DFT results

When Fe2CoNi3 (P2/m) is calculated with PET-OMat-S (machine-learned potential), the Hill shear modulus is 83.82 GPa, the Young's modulus (Voigt–Reuss–Hill average) is 217.4 GPa, the Poisson's ratio (Voigt–Reuss–Hill average) is 0.297, the longitudinal wave speed c_L in a polycrystal is 5.788 km s⁻¹, the shear sound speed (polycrystalline) is 3.112 km s⁻¹ and the elastic-constant Debye temperature T_D is 463.9 K.
When FeCo2Pt (P4/mmm) is calculated with EAM (force field), the Hill shear modulus is 48.39 GPa, the Young's modulus (Voigt–Reuss–Hill average) is 133.4 GPa, the stiffness matrix element C11 is 213.3 GPa, the stiffness matrix element C12 is 166.8 GPa, the stiffness matrix element C13 is 170.0 GPa and the stiffness matrix element C33 is 201.6 GPa.